First-principles data

isolated neutral Mg–Ru atom pair, lowest electronic state found, spin-unrestricted by scalar-relativistic r2SCAN -> net unpaired electron count at an internuclear distance of 1.3 Å 0.00, net unpaired electron count at an internuclear distance of 1.4 Å 2, net unpaired electron count at an internuclear distance of 1.5 Å 2, net unpaired electron count at an internuclear distance of 1.6 Å 2, net unpaired electron count at an internuclear distance of 1.8 Å 2, net unpaired electron count at an internuclear distance of 2 Å 2
alpha-aluminum(III) oxide [R-3c, No. 167], V_Al-V_O pair, in its lowest form at each charge by DFT (r2SCAN) (remark: not checked against measurements) -> relaxation volume (charge state -1, electron reservoir at the VBM) 4.2 Å^3, relaxation volume for q = -1, EF at the CBM -3.8 Å^3, strain derivative of the defect formation energy, dE_f/dε, for biaxial tension in the (001) plane, q = -1, EF at the VBM -170 meV/%, lowest slope of formation energy vs. tensile strain among defect orientations, uniaxial stress along [100], charge -1, Fermi level at the valence band maximum -95 meV/%, strain coefficient of the formation energy (tension positive) for uniaxial loading along [100] with free lateral relaxation, most positive over orientations, charge -1, Fermi level at EV -7 meV/%
L12 Ni3Sn, r2SCAN structure by LAK -> product of bulk resistivity and electron mean free path, ρ₀λ, for constant mean free path 28.1 ×10⁻¹⁶ Ω m²
bare (010) β-Ga2O3, O atom (in ClMoO2; bonded to Mo) of the adsorbed product of the step MoO2Cl2 → MoO2Cl* + Cl*, coverage 0.73 per nm² by PBEsol ΔSCF on r2SCAN+rVV10 geometries (remark: its lab check passed, but had no case like this; the surface is metastable, as it has a lower form; the product may have lower forms; less sure, as electrons probably drifted into a level that the hole pulls down) -> O 1s binding energy (referenced to the vacuum level of the adsorbate-free surface, calibrated to one measured line) 537.34 eV, O 1s BE shift from the substrate signal 0.92 eV